Computed values

[ωB97M-V/SMD//B3LYP-D4] aqueous reaction Si(NHSiH3)(NH2)2-NHSiH3 + F⁻ (Si–N cleavage, SiN_x cluster model), 3 further explicit waters, etchant at 1 mol/L, associative path (remark: this method missed its lab check): electronic energy of the pre-reaction complex with respect to the separated reactants = -42.0 kJ/mol, electronic energy of TS1 (Si–F bond formation) relative to the isolated reactants = -19.1 kJ/mol, electronic energy change from the separated reactants to the first intermediate (adduct) = -39.1 kJ/mol, electronic energy of TS2 (H transfer) relative to the separated reactants = 0.9 kJ/mol, electronic energy of the addition intermediate Int2 relative to the separated-reactant asymptote = -10.6 kJ/mol, ΔE(TS3, Si–N cleavage) relative to isolated reactants = 9.3 kJ/mol
[PBE0-D3(BJ)] gaseous SiPhF3: molecular dipole moment = 3.19 D, HOMO eigenvalue = -7.89 eV, computed frontier orbital energy gap = 6.63 eV, ZPE correction to the electronic energy = 265.0 kJ/mol, S° at T = 298 K = 397 J/(mol K), strongest IR band position (harmonic) = 863 cm-1
[rev-vdW-DF2] the reaction Ta(CH3OH)N* → TaN* + CH3OH* on N-terminated ε-TaN(10-11) (remark: this method puts whole depositions too far uphill): reaction energy with each species adsorbed separately = -0.09 eV
[rev-vdW-DF2] Sb in place of one N atom 4.3 Å below the TiN(100) surface (remark: run without spin, though it may be magnetic): Sb height above the topmost atoms of the clean surface = -4.20 angstrom, off-site displacement of Sb = 0.09 angstrom, r(Sb–nearest Ti) = 2.37 angstrom, Bader charge on Sb = -0.67 e, maximum host-atom displacement = 0.44 angstrom
[transition-state theory on optB88-vdW//r2SCAN+rVV10] non-crystalline SiO2 with 4.1 surface OH groups per square nanometer, reaction [C2H3O2]* + Hf(MeCp)2Me2 → Me* + [C2H3O2]Hf(MeCp)2Me (Hf(MeCp)2Me2 = dimethylbis(methylcyclopentadienyl)hafnium) at a full inhibitor layer of acetic acid (bound by AcOH + OH* → C2H3O2* + H2O; 3.4 per nm²), 1.45 nm² cell, gas at 10 Pa (remark: not checked against measurements; one patch of a glass that a learned potential made; the separated products may be too high; the slab has a lower form; with estimated vibrations): Arrhenius activation energy for desorption of the gaseous product at 250 °C = 1.36 eV, lg(k_des/s⁻¹) for gaseous product desorption, T = 250 °C = 5.8
[r²SCAN] an extra Mo atom in hydrogenated amorphous silicon carbonitride (SiCN:H) with 39% H, mean over cells' lowest sites (remark: not checked against measurements; the glass is a bond-switching model; inside a band): (+3/+2) thermodynamic transition level above the valence band edge = -0.47 eV
[GGA-PBEsol] t-HfO2:Gd (P42/nmc) with 12.5% Gd on the cation sublattice and 3.12% charge-compensating V_O on the O sublattice, clamped to the polar phase's (001) plane at -2% biaxial strain, in its own lowest orientation, one quasi-random Hf28Gd4O62 cell (remark: not checked against measurements; the tetragonal cell is distorted, and is tetragonal only on average): short lattice constant of the pseudocubic cell = 4.962 angstrom, median of the three pseudocubic lattice parameters = 5.145 angstrom, largest of the three pseudocubic cell lengths = 5.172 angstrom
[PBEsol ΔSCF on r2SCAN geometries] beta-Si3N4 (P63/m), C on N's site next to C on Si's site, charge -3, on the N site with 3 Si at 1.73 to 1.74 Å, atom: Si with 3 N at 1.72 to 1.75 Å and 1 C at 1.81 Å, 1.8 Å from the defect (remark: such values missed their lab check; the frozen core may make Si's shifts 10 to 20% too large): Si 2p XPS chemical shift relative to the defect-free host = -2.08 eV
[vdW-DF2] TMA precursor adsorbed on bare Re(0001), coverage 0.95 per nm², intact (remark: the same calculation in r2SCAN+rVV10 missed its lab check): energy of adsorption from one-half of an isolated hexamethyldialuminum molecule = -0.52 eV
[GGA-PBEsol] 4H-silicon carbide (#186), W-on-C substitution (W_C), 4H polytype, hexagonal (h) C site, neutral, W relaxed off the site, like an interstitial beside a vacancy (remark: from a small supercell, whose images affect the defect strongly): shortest W–Si distance among the neighbors of W and of its initial site = 2.23 angstrom, longitudinal spring constant between tungsten and its nearest silicon atom among the neighbors of its relaxed and initial positions = 21.2 eV/Å², tungsten–silicon separation (2nd–3rd closest Si atoms neighbouring W or its initial position) = 2.24 angstrom, spring constant for stretching between tungsten and each of the 2nd through 3rd closest silicon atoms adjacent to it or to its initial position = 18.0 eV/Å², d(W–C) for the 2 closest C neighboring W or its starting site = 2.33 angstrom, spring constant for stretching between tungsten and each of the 2 closest carbon atoms adjacent to it or to its initial position = 6.7 eV/Å²
[ωB97M-V/SMD//B3LYP-D4 with no outer waters] [In(H3SiO4)2(H2O)4]⁺ cation in water, octahedral, singlet, ligand bound by 2 O, protonated at O ×6; ligand, in any protonation state: silicate: IAO net charge q(In) = 1.61 e, mean intrinsic atomic orbital (IAO) charge per H3SiO4 ligand = -0.59 e, average H2O ligand charge (IAO) = 0.14 e, IAO charge on the most positive H = 0.441 e
[r²SCAN] N dangling bond (backed by two Si) near the interface of Si4O5N2 on Si(001), 3.7 Å into the amorphous Si4O5N2 from interface 2, total charge 0, reaction: N-H + H′2 → N-H′ + HH′ (remark: one path at one site in one model; only H's modes are counted; not checked against measurements): ZPE correction to Ea,fwd with ordinary hydrogen (protium) = -0.039 eV, ZPE correction to the forward barrier (D) = -0.028 eV, ZPE correction to the reverse activation energy (H) = -0.077 eV, ΔZPE of the reverse barrier with deuterium = -0.055 eV, ZPE(final state) − ZPE(initial state), H isotope = 0.038 eV, zero-point energy contribution to ΔE of reaction, with deuterium = 0.027 eV
[r2SCAN+rVV10] bare Mo(110), reaction AlEt3 → C6H14Al* + H* (by C-H scission; AlEt3 = triethylaluminium) at a full inhibitor layer of aniline (bound by aniline → C6H6N* + ½ H2; 2.6 per nm²), 1.54 nm² cell: reacting C-H distance at the transition state = 1.94 angstrom, reacting H-Mo distance at the transition state = 1.97 angstrom, reacting C-Mo distance at the transition state = 3.88 angstrom
[ωB97M-V//PBE0-D3(BJ)] gas-phase reaction MoOF2 → MoF2 + O (remark: not checked against measurements): reaction enthalpy at 298 K = 646.6 kJ/mol
[HSE06 on r2SCAN+rVV10 geometries] tetragonal (P42/nmc) HfO2 with Yb on 12.5% of the cation sites and compensating vacancies on 3.12% of the O sites, stress-free, one quasi-random Hf28Yb4O62 cell (remark: not checked against measurements; the tetragonal cell is distorted, and is tetragonal only on average; 4f levels left out): highest occupied state relative to that of the ferroelectric Pca2_1 phase (anion alignment) = -0.11 eV, CBO with respect to the polar Pca21 phase, aligned at the anions = 0.43 eV
[transition-state theory on optB88-vdW//r2SCAN+rVV10] non-crystalline HfO2 with 6.7 surface OH groups per square nanometer, tetrakis(dimethylamido)titanium adsorbed, 1.19 nm² cell (remark: not checked against measurements; includes a rearrangement of the surface; one patch of a glass that a learned potential made): Arrhenius activation energy of molecular desorption at 250 °C = 1.58 eV, common logarithm of k_des in s⁻¹ for the molecularly adsorbed species leaving intact at 150 °C = 3.7, common logarithm of k_des in s⁻¹ for the molecularly adsorbed species leaving intact at 250 °C = 7.3, common logarithm of k_des in s⁻¹ for the molecularly adsorbed species leaving intact at 350 °C = 9.7, common logarithm of k_des in s⁻¹ for the molecularly adsorbed species leaving intact at 450 °C = 11.5
[HSE] HZO (#7), H interstitial (H_i), net spin 1 μB at charge 0 and 0 μB at charge -1 (remark: one charge is never the lowest (negative U); a lower electronic state was found; such barriers missed their lab check, and real ones can be far lower): ΔEb for e⁻ capture (Marcus), initial charge state 0 = 0.00 eV
[RPBE on r2SCAN+rVV10 geometries] Ta on free-standing 1L h-BN with a single-ring hexavacancy (remark: the same calculation in r2SCAN+rVV10 missed its lab check): binding energy at the global-minimum site with respect to the free atom, positive if bound = 7.50 eV, energy of the lowest-energy site referenced to the adatom on the pristine sheet = -7.40 eV
[harmonic transition-state theory on optB88-vdW//rev-vdW-DF2] the reaction CH3C(CH)CC(CH2)CH3* + O* → CH3C(CH)CC(CH)CH3* + OH* on Ru(10-11) (remark: the same calculation in rev-vdW-DF2 missed its lab check on barriers): base-10 logarithm of the per-site forward rate constant in s⁻¹ at 200 °C and unit coverages = -0.3, base-10 logarithm of the per-site forward rate constant in s⁻¹ at 300 °C and unit coverages = 2.1, base-10 logarithm of the per-site forward rate constant in s⁻¹ at 400 °C and unit coverages = 3.8, log10 of the reverse reaction rate per site in s⁻¹ at unit coverages and 300 °C = 3.3
[r2SCAN+rVV10] Si36N22C28H54 model of a-SiCN:H at 39 at% H, reaction Si-N + H2 → Si-H + H-N of one molecule with one Si-N bond, at one 1.79 Å bond picked for a low transition state, with the attacked Si bonded to 1 N and 3 C, and the leaving N to 3 Si at angles of 106° and 115° to the bond (remark: the glass is a bond-switching model; other bonds change too; the highest of 2 saddles; rough, as the saddle's unstable mode wasn't resolved): transition-state ΔZPE with respect to the free molecule and the bare glass = 0.23 eV
[HSE] wurtzite AlN doped with 8.33% Sc on the cation sites, stress-free, one quasi-random Al44Sc4N48 cell: open-circuit LA velocity along c, vL^D = 10.47 km/s
[r²SCAN] low-density amorphous structure of InGaZnO4 at 5.24 grams per cubic centimetre, Zn atom (bonded to 3 O and 1 H; to 4 O without the defect; 1.76 Å from the defect) at an O vacancy holding one H (charge -1; as H on metal; the missing O was bonded to 1 In, 1 Ga and 1 Zn; nearest metals Ga at 1.8 Å, Zn at 2.1 Å, In at 2.3 Å, Zn at 2.9 Å and Zn at 3.2 Å) (remark: not checked against measurements; a learned potential made the glass; it may ionize in a larger cell; metals trap two of the electrons, and in HSE06 such forms are almost never as stable as charge +1; without the cell's charged background, about 0.2 eV higher per unit of positive charge; with the core hole its sign may differ): initial-state Zn 1s core-level shift (CLS) from the mean Zn binding energy in the defect-free film = 0.48 eV, Zn 1s binding energy shift in the initial-state approximation, relative to the same atom without the defect = 0.79 eV
[LAK ΔSCF on r2SCAN geometries] amorphous InGaZnO_x (In/Ga/Zn molar ratio 2/1/2), metal with a share of the trapped electrons at interstitial H (charge -1; with two electrons trapped on metals) (remark: not checked against measurements; a learned potential made the glass; some sites may ionize in a larger cell; most sites include a lasting rearrangement of the glass; most sites are probably less stable than at charge +1): site-to-site variation (1σ) in the Zn 2p core-level shift across the 9 sites where the atom in question is Zn = 0.42 eV
[detailed balance with unit sticking on rev-vdW-DF2] Ni/Si-terminated NiSi(111) with adsorbed Si2Cl6 (remark: this method missed its lab check on binding energies): base-10 logarithm of the desorption rate constant in s⁻¹ at 200 °C = 11.8, base-10 logarithm of the desorption rate constant in s⁻¹ at 300 °C = 12.6, base-10 logarithm of the desorption rate constant in s⁻¹ at 400 °C = 13.2